DFT results

formula, case, functional, remark, "relative energy of the parent bulk polymorph, referenced to bulk monoclinic P21/c [meV per cation]"
freestanding (100)-oriented tetragonal ZrO2 (P42/nmc) thin film with a thickness of 8 cation layers, "nitrogen incorporated at both surfaces, 1 × (2 N replacing 3 O) per side in each 37 Å² surface cell, axes of the 3.6 × 3.6 × 5.2 Å cell", HSE06 on r²SCAN+rVV10 geometries, not checked against measurements, 95.3
a free-standing (112) film of 8 cation layers cut from tetragonal (P42/nmc) Hf0.5Zr0.5O2, "indexed on a 3.6 × 3.6 × 5.2 Å cell, Hf and Zr in alternate planes, with 3 NH3 taken up on each face per 37 Å² cell", r²SCAN on r²SCAN+rVV10 geometries, not checked against measurements, 114.1
a free-standing (112) film of 8 cation layers cut from tetragonal (P42/nmc) HfO2, "indexed on a 3.6 × 3.6 × 5.2 Å cell, with 3 × (O replaced by 2 F) on each face per 36 Å² cell", one-shot HSE06 on r²SCAN+rVV10 orbitals and geometries, not checked against measurements, 155.5